Relaxed structures from a DFT study of As on In's site at the In core of the 90° Shockley partial in InP (F-43m)

They can include metastable forms and reference structures, such as a clean host or a free molecule. Learned potentials proposed many of the starting structures, and made any amorphous part.

The defect in the dipole's cell (AsIn287P288, charge +2), relaxed in r2SCAN:
576
Lattice="20.4103 -20.5032 0.021 22.9027 20.5032 -0.0398 0 0 16.707" pbc="T T T"
In 25.893 -13.208 0.014
P 25.875 -10.66 0.007
In 28.269 -9.802 0.01
P 28.299 -7.253 0.007
In 23.547 -6.41 -0.001
In 30.7 -6.423 0.024
P 30.778 -3.86 0.006
P 37.696 -3.92 -0.008
P 36.88 2.936 -0.018
P 7.965 3.003 0.048
P 22.076 2.986 -0.014
P 15.042 3.109 0.028
In 17.412 3.921 0.014
In 10.301 3.971 0.023
P 24.601 6.424 -0.012
P 31.88 6.359 0.028
P 10.258 6.499 -0.004
P 17.457 6.459 0.012
In 34.304 7.248 -0.018
In 12.664 7.292 0.002
In 19.851 7.299 -0.003
In 27.022 7.271 -0.009
P 12.654 9.823 -0.001
P 19.853 9.846 0.001
P 27.054 9.833 -0.017
In 15.05 10.651 0.038
In 22.249 10.708 -0.016
In 29.472 10.69 -0.008
P 22.195 13.265 -0.026
In 17.398 14.038 -0.009
In 8.168 0.438 0.104
In 31.864 3.78 0.103
P 15.009 13.193 0.088
In 14.524 0.605 0.211
In 33.181 -3.082 0.282
P 33.928 -0.612 0.891
In 12.075 0.626 1.574
P 36.001 -0.625 1.728
P 12.762 -3.732 1.95
In 12.671 -6.317 2.034
P 30.038 -0.496 2
P 22.954 -0.439 2.037
In 25.394 0.446 1.98
In 40.877 0.448 2.008
P 20.849 16.652 2.043
In 23.238 17.519 2.029
P 22.889 20.068 1.993
P 17.632 -17.509 2.077
In 20.042 -16.653 2.084
P 19.915 -14.099 2.088
P 27.081 -14.05 2.097
In 15.029 -13.273 2.09
In 22.319 -13.245 2.096
P 15.035 -10.692 2.088
P 22.285 -10.688 2.092
P 29.444 -10.648 2.096
In 31.856 -9.875 2.098
In 10.211 -9.767 2.098
In 17.463 -9.838 2.089
In 24.683 -9.828 2.1
P 17.518 -7.268 2.088
P 24.718 -7.272 2.09
P 31.843 -7.344 2.097
P 10.227 -7.175 2.074
In 19.946 -6.419 2.089
In 27.114 -6.416 2.091
P 20.098 -3.856 2.085
P 27.219 -3.859 2.075
P 5.223 -3.819 2.081
In 36.513 -3.135 2.093
In 22.527 -2.982 2.077
In 29.617 -3.037 2.091
In 7.645 -2.932 2.111
In 15.283 -2.944 2.051
P 15.928 -0.456 2.082
In 4.77 0.438 2.103
In 18.295 0.43 2.084
P 4.391 2.982 2.07
P 18.532 2.982 2.092
P 25.707 2.993 2.058
P 11.447 3.07 2.079
In 35.544 3.718 2.068
In 28.164 3.826 2.065
In 6.744 3.913 2.085
In 20.924 3.862 2.084
In 13.805 3.977 2.064
P 35.505 6.316 2.057
P 21.015 6.415 2.085
P 28.241 6.394 2.073
P 13.855 6.501 2.099
In 30.675 7.239 2.121
In 9.048 7.324 2.068
In 16.261 7.288 2.097
In 23.416 7.288 2.08
P 16.254 9.827 2.118
P 23.441 9.845 2.075
P 30.703 9.822 2.08
In 18.647 10.678 2.09
In 25.851 10.701 2.072
P 18.593 13.227 2.088
P 25.813 13.262 2.058
In 20.981 14.097 2.065
In 28.227 14.124 2.06
In 34.225 -6.526 2.222
P 33.03 2.884 2.241
P 7.213 -0.398 2.271
P 34.163 -3.991 2.405
In 32.345 0.417 2.641
P 12.36 -0.426 3.93
P 39.565 -0.437 4.015
In 28.821 0.429 4.036
In 37.084 0.428 3.97
In 11.636 -2.897 4.096
P 3.546 -0.451 4.143
P 26.432 -0.439 4.13
In 1.137 0.43 4.131
In 14.748 0.42 4.134
P 14.949 2.981 4.124
P 36.85 2.971 4.137
In 39.291 3.837 4.118
In 10.248 3.988 4.141
P 10.254 6.516 4.146
P 29.508 13.309 4.14
In 24.578 14.094 4.145
P 24.44 16.648 4.124
In 19.638 17.528 4.117
P 21.229 -17.523 4.175
In 23.625 -16.664 4.189
P 16.277 -14.106 4.173
P 23.505 -14.112 4.187
In 18.698 -13.253 4.176
In 25.892 -13.247 4.204
P 11.416 -10.683 4.179
P 18.677 -10.691 4.176
P 25.852 -10.7 4.192
In 28.241 -9.855 4.189
In 13.83 -9.782 4.168
In 21.092 -9.84 4.183
P 21.138 -7.279 4.177
P 28.243 -7.319 4.183
P 13.859 -7.194 4.154
In 30.656 -6.585 4.192
In 16.312 -6.395 4.172
In 23.547 -6.42 4.183
In 9.03 -6.258 4.17
P 30.636 -4.064 4.164
P 23.683 -3.859 4.169
P 37.703 -3.899 4.194
P 16.438 -3.827 4.173
P 9.072 -3.649 4.16
In 3.94 -2.996 4.161
In 18.907 -2.993 4.172
In 26.086 -2.986 4.164
P 19.409 -0.462 4.184
In 21.833 0.435 4.159
P 29.352 2.947 4.178
P 22.093 2.987 4.17
P 7.884 3.105 4.178
In 17.336 3.851 4.156
In 24.513 3.86 4.154
P 17.418 6.401 4.181
P 24.617 6.421 4.162
P 31.875 6.351 4.233
In 34.306 7.232 4.151
In 12.651 7.32 4.174
In 19.816 7.261 4.169
In 27.037 7.281 4.159
P 12.642 9.849 4.182
P 19.832 9.812 4.174
P 27.079 9.849 4.155
In 15.054 10.631 4.211
In 22.229 10.683 4.164
In 29.501 10.727 4.162
P 22.176 13.238 4.154
In 17.396 14.051 4.181
In 31.848 3.771 4.324
P 15.027 13.165 4.263
In 8.366 0.591 4.365
In 32.922 -3.119 4.485
P 32.244 -0.632 5.121
In 10.859 0.654 5.656
P 30.166 -0.632 5.945
P 36.123 -0.5 6.119
In 40.791 0.431 6.115
P 22.809 20.06 6.14
P 5.203 -3.857 6.237
In 29.578 -3.127 6.239
In 7.617 -2.96 6.22
P 11.419 3.085 6.204
In 13.789 3.905 6.16
In 28.128 3.854 6.241
P 13.836 6.44 6.245
P 35.554 6.403 6.243
In 9.052 7.298 6.244
In 23.406 7.269 6.248
P 23.431 9.825 6.25
In 25.844 10.679 6.243
P 25.8 13.237 6.23
In 20.968 14.091 6.238
In 28.215 14.093 6.223
P 20.824 16.647 6.21
In 23.211 17.514 6.206
P 17.598 -17.518 6.251
In 20.017 -16.664 6.261
P 19.903 -14.107 6.269
P 27.084 -14.076 6.302
In 22.313 -13.26 6.279
In 15.07 -13.228 6.262
P 15.049 -10.659 6.255
P 22.278 -10.702 6.276
P 29.445 -10.667 6.277
In 24.682 -9.859 6.292
In 31.85 -9.868 6.298
In 10.213 -9.781 6.268
In 17.477 -9.825 6.263
P 17.525 -7.261 6.257
P 24.708 -7.3 6.277
P 31.842 -7.332 6.303
P 10.226 -7.192 6.259
In 27.103 -6.451 6.276
In 19.951 -6.417 6.265
In 12.66 -6.323 6.263
P 20.101 -3.856 6.259
P 27.184 -3.898 6.264
P 12.725 -3.729 6.283
In 15.237 -3.012 6.288
In 22.53 -2.985 6.26
In 36.505 -3.047 6.266
P 7.035 -0.463 6.256
P 15.786 -0.472 6.272
P 22.935 -0.443 6.273
In 4.647 0.409 6.268
In 18.247 0.431 6.251
In 25.349 0.458 6.251
P 4.389 2.967 6.257
P 18.48 2.98 6.259
P 25.685 3.001 6.254
In 20.899 3.848 6.251
In 35.637 3.842 6.267
In 6.75 3.882 6.293
P 20.998 6.402 6.258
P 28.229 6.412 6.256
In 16.235 7.265 6.262
In 30.661 7.261 6.298
P 16.24 9.804 6.298
P 30.697 9.835 6.258
In 18.636 10.653 6.261
P 18.588 13.2 6.26
In 34.234 -6.523 6.367
P 33.216 2.94 6.423
P 34.187 -3.982 6.48
In 33.843 0.464 6.811
P 10.786 -0.374 8.139
In 29.124 0.435 8.188
In 37.356 0.401 8.158
P 21.222 -17.525 8.346
P 13.882 -7.229 8.336
In 8.953 -6.364 8.345
P 37.688 -3.93 8.344
P 8.866 -3.802 8.329
In 3.941 -3.005 8.326
In 26.098 -2.963 8.345
In 11.285 -2.912 8.297
P 3.445 -0.482 8.305
P 39.742 -0.456 8.261
P 26.633 -0.435 8.262
In 1.05 0.421 8.296
In 21.75 0.435 8.346
In 15.061 0.675 8.347
P 7.946 2.926 8.335
P 36.874 2.934 8.336
P 22.061 2.981 8.345
P 29.387 2.975 8.307
P 14.907 3.148 8.336
In 39.289 3.849 8.314
In 10.245 3.936 8.277
In 17.365 3.901 8.346
In 24.486 3.864 8.339
P 24.595 6.417 8.344
P 10.245 6.464 8.328
In 34.304 7.244 8.337
In 12.647 7.259 8.335
In 19.822 7.272 8.347
In 27.019 7.265 8.346
P 12.646 9.793 8.348
P 27.052 9.825 8.337
In 22.228 10.682 8.337
In 29.473 10.684 8.348
P 22.17 13.237 8.328
P 29.444 13.248 8.321
In 17.389 14.027 8.345
In 24.574 14.088 8.317
P 24.434 16.641 8.291
In 19.635 17.492 8.309
In 23.627 -16.675 8.369
P 16.277 -14.095 8.355
P 23.515 -14.118 8.367
In 25.915 -13.275 8.413
In 18.697 -13.245 8.358
P 11.413 -10.674 8.365
P 18.672 -10.682 8.357
P 25.883 -10.712 8.381
In 13.836 -9.808 8.351
In 21.087 -9.833 8.36
In 28.266 -9.826 8.366
P 21.135 -7.271 8.358
P 28.298 -7.273 8.363
In 16.328 -6.421 8.354
In 23.546 -6.413 8.36
In 30.697 -6.433 8.38
P 16.474 -3.854 8.355
P 30.777 -3.868 8.361
P 23.692 -3.849 8.35
In 18.927 -3.003 8.351
P 19.323 -0.457 8.37
In 8.185 0.343 8.353
P 17.415 6.434 8.359
P 31.879 6.358 8.384
P 19.828 9.819 8.354
In 15.04 10.634 8.388
P 15.002 13.177 8.441
In 31.865 3.779 8.459
In 33.181 -3.087 8.636
P 33.929 -0.616 9.245
P 36.002 -0.631 10.086
P 12.711 -3.727 10.333
In 4.743 0.348 10.322
In 25.379 0.444 10.344
In 11.36 0.648 10.346
P 17.624 -17.511 10.431
In 20.034 -16.655 10.436
P 19.911 -14.101 10.442
In 15.027 -13.273 10.445
In 22.315 -13.249 10.445
P 15.032 -10.691 10.444
P 22.285 -10.693 10.444
P 29.439 -10.697 10.448
In 31.847 -9.904 10.449
In 17.46 -9.836 10.448
P 31.838 -7.368 10.449
P 24.721 -7.285 10.444
P 10.217 -7.186 10.437
In 19.943 -6.419 10.446
In 27.116 -6.425 10.443
In 12.652 -6.324 10.398
P 20.093 -3.855 10.449
P 27.223 -3.868 10.429
P 5.192 -3.84 10.426
In 36.51 -3.143 10.448
In 15.221 -2.998 10.406
In 22.523 -2.983 10.434
In 29.619 -3.041 10.444
In 7.566 -2.838 10.376
P 30.045 -0.501 10.354
P 22.932 -0.439 10.415
In 40.845 0.444 10.376
P 4.392 2.913 10.42
P 18.467 2.975 10.436
P 25.7 2.989 10.413
P 11.364 3.149 10.435
In 35.543 3.717 10.424
In 20.885 3.848 10.43
In 28.16 3.824 10.421
P 35.504 6.315 10.413
P 20.99 6.401 10.437
P 28.237 6.39 10.429
P 13.824 6.459 10.444
In 9.034 7.268 10.413
In 23.398 7.273 10.432
P 23.428 9.83 10.428
P 30.699 9.818 10.439
In 18.633 10.66 10.445
In 25.839 10.687 10.423
P 18.581 13.21 10.442
P 25.801 13.245 10.408
In 20.968 14.083 10.42
In 28.214 14.113 10.408
P 20.834 16.638 10.398
In 23.221 17.506 10.382
P 22.84 20.053 10.372
P 27.109 -14.215 10.484
In 10.207 -9.775 10.456
In 24.687 -9.841 10.452
P 17.514 -7.265 10.454
P 7.158 -0.352 10.508
P 15.688 -0.443 10.486
In 18.177 0.427 10.46
In 6.798 3.692 10.473
In 13.779 3.934 10.486
In 30.672 7.236 10.476
In 16.235 7.264 10.457
P 16.238 9.804 10.471
In 34.219 -6.539 10.575
P 33.031 2.882 10.596
P 34.161 -4.002 10.758
In 32.349 0.415 10.995
In 37.085 0.426 12.335
P 9.015 -3.635 12.448
P 39.566 -0.439 12.396
In 28.824 0.428 12.385
P 21.235 -17.524 12.521
In 23.63 -16.664 12.508
P 16.275 -14.108 12.526
P 23.508 -14.113 12.531
In 18.695 -13.255 12.528
In 25.907 -13.282 12.534
P 11.415 -10.682 12.537
P 18.675 -10.693 12.529
P 25.859 -10.729 12.536
In 28.243 -9.871 12.535
In 13.83 -9.781 12.524
In 21.089 -9.842 12.531
P 21.139 -7.282 12.528
P 28.245 -7.332 12.532
P 13.855 -7.191 12.51
In 30.657 -6.592 12.542
In 16.303 -6.375 12.532
In 23.546 -6.418 12.528
In 9.009 -6.247 12.519
P 30.637 -4.071 12.516
P 23.685 -3.86 12.519
P 37.702 -3.902 12.549
P 16.412 -3.797 12.535
In 3.937 -2.986 12.506
In 18.888 -2.987 12.527
In 26.088 -2.99 12.513
In 11.553 -2.938 12.485
P 3.558 -0.446 12.451
P 12.151 -0.405 12.482
P 26.438 -0.444 12.478
In 1.149 0.429 12.47
In 21.747 0.434 12.51
P 29.352 2.946 12.53
P 14.925 3.006 12.536
P 22.066 2.981 12.512
P 36.85 2.969 12.492
In 39.29 3.835 12.473
In 17.335 3.854 12.537
In 24.494 3.855 12.501
P 17.407 6.403 12.542
P 24.607 6.416 12.512
P 10.243 6.515 12.518
In 34.306 7.232 12.508
In 12.654 7.301 12.541
In 19.81 7.259 12.528
In 27.03 7.279 12.512
P 12.639 9.832 12.534
P 19.83 9.81 12.528
P 27.074 9.848 12.508
In 22.227 10.682 12.517
In 29.495 10.728 12.518
P 22.177 13.237 12.507
P 29.497 13.312 12.493
In 17.394 14.047 12.536
In 24.579 14.095 12.494
P 24.44 16.649 12.475
In 19.638 17.526 12.474
P 19.285 -0.441 12.564
In 14.582 0.478 12.612
In 10.289 4.001 12.604
P 31.875 6.35 12.587
In 15.05 10.623 12.568
P 15.024 13.158 12.616
P 7.977 2.938 12.686
In 31.848 3.771 12.678
In 32.923 -3.124 12.837
As 8.61 0.694 12.981
P 32.247 -0.635 13.474
P 30.168 -0.633 14.295
In 10.879 0.754 14.407
In 7.666 -2.877 14.523
P 36.121 -0.5 14.48
In 40.83 0.433 14.482
In 4.707 0.474 14.508
P 22.867 20.076 14.517
P 17.606 -17.519 14.603
In 20.025 -16.666 14.606
P 19.904 -14.109 14.618
P 27.095 -14.078 14.647
In 22.31 -13.259 14.621
In 15.071 -13.229 14.616
P 15.051 -10.661 14.607
P 22.278 -10.701 14.622
P 29.447 -10.657 14.633
In 10.21 -9.771 14.621
In 17.477 -9.821 14.613
In 24.678 -9.848 14.618
P 17.526 -7.257 14.603
P 24.708 -7.292 14.618
P 10.218 -7.178 14.607
In 27.104 -6.451 14.621
In 19.952 -6.415 14.612
In 12.659 -6.32 14.62
P 20.099 -3.855 14.601
P 27.186 -3.898 14.613
P 5.245 -3.785 14.586
P 12.723 -3.726 14.636
In 29.58 -3.127 14.589
In 22.525 -2.986 14.605
In 36.507 -3.046 14.621
P 22.923 -0.442 14.59
P 7.181 -0.287 14.561
In 25.339 0.458 14.585
P 4.391 3.01 14.597
P 18.487 2.976 14.62
P 25.68 3.001 14.598
P 11.511 3.172 14.65
In 20.899 3.847 14.605
In 35.638 3.842 14.622
In 28.124 3.854 14.589
P 21.004 6.406 14.611
P 28.228 6.413 14.607
P 35.555 6.403 14.598
P 13.858 6.481 14.618
In 9.058 7.312 14.624
In 16.259 7.289 14.639
In 23.411 7.279 14.601
P 23.443 9.84 14.602
P 30.696 9.838 14.611
In 18.649 10.668 14.618
In 25.856 10.703 14.595
P 18.6 13.214 14.614
P 25.823 13.269 14.581
In 20.98 14.104 14.592
In 28.238 14.145 14.576
P 20.84 16.66 14.566
In 23.229 17.527 14.559
In 31.854 -9.865 14.651
P 31.844 -7.329 14.654
In 34.236 -6.522 14.72
In 15.226 -2.925 14.652
In 18.084 0.437 14.659
In 6.76 3.886 14.716
In 13.9 3.952 14.66
In 30.66 7.263 14.651
P 16.253 9.826 14.655
P 34.189 -3.98 14.834
P 15.609 -0.377 14.762
P 33.217 2.94 14.776
In 33.842 0.465 15.165
In 29.122 0.436 16.535
In 37.364 0.405 16.511
In 11.278 -2.944 16.648
P 10.552 -0.464 16.593
P 39.754 -0.45 16.613
P 26.631 -0.433 16.598
P 24.475 16.678 16.646
P 21.226 -17.527 16.696
In 23.612 -16.655 16.714
P 16.281 -14.095 16.708
P 23.512 -14.099 16.713
In 18.701 -13.245 16.709
P 11.413 -10.669 16.714
P 18.675 -10.682 16.705
In 13.839 -9.81 16.701
In 21.09 -9.833 16.709
P 21.137 -7.271 16.705
P 13.89 -7.235 16.681
In 8.944 -6.357 16.694
In 16.33 -6.407 16.697
P 8.844 -3.79 16.671
P 16.479 -3.848 16.686
P 23.691 -3.847 16.696
In 3.983 -2.964 16.685
In 18.926 -2.995 16.696
In 26.097 -2.961 16.693
P 19.355 -0.458 16.672
P 3.642 -0.412 16.664
In 1.174 0.426 16.651
In 21.764 0.439 16.669
P 29.385 2.977 16.656
In 39.297 3.849 16.667
In 24.495 3.869 16.688
P 29.44 13.256 16.673
In 24.601 14.119 16.67
In 19.644 17.499 16.662
